Simulation summary

monoclinic SnGe2Te3 (Cm, #8), substitutional Li impurity at the Ge site (site 4 of 4), 1 of 12 replaced / r2SCAN meta-GGA / substitutional energy: -1.7 eV
ZrNi4P2 (P42/mnm), Nb substituting for Zr, 1 in 4 / r2SCAN meta-GGA / substitutional energy: 1.4 eV
SnB2O3F2 (P31m), Al substituting for Sn, 1 in 8 / r2SCAN+rVV10 / substitutional energy: -0.3 eV
orthorhombic Sc5Si2Sb (Fmmm, #69), substitutional Hf impurity at the Sc site (9-fold site), 1 of 20 replaced / SevenNet-0 (machine-learned potential) / substitutional energy: 0.3 eV
tetragonal zinc selenide (P42/mnm, #136), substitutional P impurity at the Se site, 1 of 16 replaced / GGA-PBEsol / substitutional energy: 1.9 eV
tetragonal RbLiTe (rubidium lithium telluride) (P4/nmm, #129), substitutional Ba impurity at the Rb site, 1 of 16 replaced / r2SCAN meta-GGA / substitutional energy: 0.7 eV
Pd2Ge (P31m), Ga substituting for Pd (11-fold site), 1 in 18 / r2SCAN meta-GGA / substitutional energy: 0.9 eV
monoclinic Ca-Ag-Al compound CaAg6Al6 (C2/m, #12), substitutional Cd impurity at the Ag site (site 3 of 3), 1 of 12 replaced / r2SCAN meta-GGA / substitutional energy: 0.5 eV
TaSnS3Se (P3m1), N substituting for S (site 2 of 3), 1 in 12 / r2SCAN-L (remark: doubtful: it includes the strain energy of another functional's geometry) / substitutional energy: 2.3 eV
monoclinic In3Ga3PAs5 (Cm, #8), substitutional Zn impurity at the Ga site (site 2 of 3), 1 of 9 replaced / r2SCAN+SOC (remark: doubtful: it includes the strain energy of another functional's geometry) / substitutional energy: 0.7 eV
Ti2InN MAX phase, substitutional Se impurity at the N site, 1 of 8 replaced / GGA-PBEsol / substitutional energy: 4.0 eV
monoclinic Sn3Ge5Si4 (Cm, #8), substitutional In impurity at the Sn site (next to 3 Ge and 1 Sn), 1 of 9 replaced / rMS-RPBEl (remark: doubtful: it includes the strain energy of another functional's geometry) / substitutional energy: 0.4 eV